Simulation summary

Compound; Symmetry; System; Method; Remark; Result
LiBa2RuO6; Fm-3m; -; DFT (PBEsol); -; elastic Debye temperature 401.2 K
YV₂O₆; No. 162; -; r2SCAN meta-GGA; -; "reflectance at 589 nm 21.43 %; refractive index at 589 nm 2.724; extinction coefficient at 589 nm 0.022; refractive index at 193 nm 2.379; extinction coefficient at 193 nm 1.628"
TlPtAsO₆; No. 149; -; RPA@r²SCAN; -; formation energy -0.98 eV per atom
Sr₃Mg₂Ag₂Bi₄; No. 164; (0001) in-plane biaxial strain of +2.4%, no out-of-plane cell relaxation; DFT-LDA; -; calculated band gap 0.00 eV
Li2Ta2SeTe3; P3m1; at 1 GPa; WC; -; hole mass (harmonic mean over directions) 0.797 m_e
LaAl₄ScO₉; No. 8; -; DFT (PBEsol); doubtful; mean electron effective mass 0.97 electron masses
Al₄BNP₄; No. 160; -; HSE06 hybrid DFT; -; calculated band gap 1.29 eV
Ti₂Nb₄Mo₈AlAg; No. 12; +1.6% axial strain in the [100] direction; TM; -; density of states within about 0.4 eV of the Fermi level 1.005 states/eV per atom
Sb₂Al₂NAs₃; No. 115; -; DFT (PBEsol); -; calculated band gap 0.00 eV
Lu2ScNbO7; Cmcm; -; r2SCAN meta-GGA; -; formation energy -3.52 eV per atom
Mo₃VS₈; No. 187; (0001) in-plane biaxial strain of +1.5%, no out-of-plane cell relaxation; rev-vdW-DF2; -; "density of states within about 0.4 eV of the Fermi level 0.169 states/eV per atom; spin polarisation near the Fermi level -20.81 %; largest spin moment on one atom 0.692 μB; energy relative to the unstrained cell 6.123 meV/atom; mean in-plane stress, positive in tension 3.774 GPa"
Co3NiAl4; P3m1; -; rVV10; -; volume 13.0 Å³ per atom
MoIrCuAl₅; No. 156; -; DFT (PBEsol); -; volume 15.1 Å³ per atom
CuAgF2; Pmma; -; DFT (PBEsol); -; formation energy -0.80 eV per atom
Al3Sc2In2N7; I4/mmm; -; PET-OMat-S (machine-learned potential); without LO-TO splitting; highest zone-center phonon frequency 807 cm⁻¹
BiTiF₆; No. 148; uniaxially strained by +1.5% along [0001], zero transverse strain; PET-OMat-S (machine-learned potential); doubtful: it relaxed to a cell whose proportions differ from the given one's by over 8%; "energy relative to the unstrained cell 0.319 meV/atom; uniaxial stress, positive in tension 0.425 GPa"
AcFeO₆Cl; No. 149; -; DFT (PBEsol); -; volume 12.7 Å³ per atom
Ga6Se3S2; R-3m; -; r2SCAN meta-GGA; -; "density 5.231 g/cm³; mean distance to the nearest neighbour 2.613 Å; lattice constant a 3.762 Å; lattice constant c 55.90 Å; mean distance from the Ga site to its first shell of neighbours 2.761 Å"
RbAuSe; No. 63; -; HSE06 hybrid DFT; -; calculated band gap 2.69 eV
Al₆TeO₁₂; No. 148; -; SOGGA11-X; -; calculated smallest direct gap 8.029 eV
Ag2ScAlSTe3; P1; -; MACE-MPA-0 (machine-learned potential); -; bulk modulus 35 GPa
Cs₂BaZn₂Te₄; No. 12; -; BEEF-vdW; -; bulk modulus 15 GPa
layered perovskite Sr₂Nb₂O₇; No. 36; (001) in-plane biaxial strain of -4.5%, no out-of-plane cell relaxation; r2SCAN meta-GGA; -; "energy relative to the unstrained cell 54.69 meV/atom; mean in-plane stress, positive in tension -15.05 GPa"
C2ClNO; P-1; -; rev-vdW-DF2; -; volume 17.2 Å³ per atom